Simulation summary

HSE06@PBE predicts that LaYZr2O7 [Imma, No. 74] has a computed energy band gap of 5.17 eV. r²SCAN+rVV10 gives Mo3SSe4Te [Cm, No. 8] a computed energy band gap of 0.78 eV. PBE+D3 gives a (110)-oriented film of Ca2SrPBi (ca. 9 Å thick, in the ordered crystal's own setting, outermost Bi sites occupied by Sb) a computed energy band gap of 0.33 eV. PBEsol+D3(BJ) gives AlBN2 (11-20) [R3m, No. 160] (4.3-Å-thick slab) a computed energy band gap of 1.04 eV. DFT-PBE gives TaWO4 [I41md] a computed energy band gap of 0.00 eV. HSEsol gives Bi3SbSe3Te3 [Cm, No. 8] a computed energy band gap of 0.47 eV. HSE06@PBE gives ZnTe [F-43m] a computed energy band gap of 2.26 eV. As measured, it has a band gap of 2.2 eV (sphalerite). DFT-HSE06 predicts that an ultrathin sheet of AlN (aluminium nitride) has a computed energy band gap of 4.06 eV. DFT-PBEsol predicts that the (110) facet of coloradoite (mercury(II) telluride) (9.3-Å-thick slab) has a computed energy band gap of 0.62 eV. When bulk HgTe (F-43m) is measured, the band gap is 0.0 eV (300 K). DFT-HSE06 gives the (11-20) surface of PbSnTe2 [R-3m] (6.9 Å film) (remark: doubtful: the step to a band edge, which was taken from another method's bands, may not hold here) a computed energy band gap of 0.00 eV. DFT-PBE predicts that K2PtC2 (11-20) [P-3m1, No. 164] (5.2-Å-thick slab) has a computed energy band gap of 0.66 eV. DFT-PBEsol predicts that willemite-II Si3N4 [I-43d] has a computed energy band gap of 3.96 eV. When Si3N4 (amorphous) is measured, the band gap is 5.0 eV (approximate value). HSE06@PBE predicts that ordered In0.5Ga0.5As0.5P0.5 (010) [Pmc2_1, No. 26] (7.2-Å-thick slab) has a computed energy band gap of 1.65 eV. DFT-PBEsol gives ordered Ta0.5Nb0.5WS4 [Cmm2, No. 35] a computed energy band gap of 0.00 eV. DFT-r2SCAN predicts that Fe2PtNi9 (0001) [P-3m1, No. 164] (12.4-Å-thick slab) has a computed energy band gap of 0.00 eV. DFT-r2SCAN predicts that Ge5Si (010) [Imm2, No. 44] (H-capped slab of thickness 12.1 Å) has a computed energy band gap of 1.07 eV. DFT-HSE06 predicts that As2Se3 (arsenic(III) selenide) [P2_1/c, No. 14] (remark: doubtful: the k-points may have missed a band edge, or a crossing of bands) has a computed energy band gap of 1.59 eV. Measurements on it find a band gap of 2.1 eV (crystalline). DFT-PBE gives orthorhombic tridymite (SiO2) [C2221] a computed energy band gap of 5.53 eV. Measurements on SiO2 (quartz, P3121) find a band gap of 9.0 eV (approximate). DFT-HSE06 gives the (010) surface of Nb2S5 [Pmmn] (15.1 Å film) a computed energy band gap of 0.00 eV. DFT-HSE06 predicts that GeSc2Te4 [I-4m2, No. 119] has a computed energy band gap of 0.85 eV. DFT-PBE gives KCuMoN2 [P-4m2] a computed energy band gap of 0.00 eV. PBE0@PBE gives Al3PAs2 [P3m1] a computed energy band gap of 2.73 eV. DFT-r2SCAN gives NaLi4ReO6 [C2, No. 5] a computed energy band gap of 2.57 eV. DFT-HSE06 gives an ultrathin sheet of ordered Bi2S1.5Se1.5 a computed energy band gap of 1.65 eV.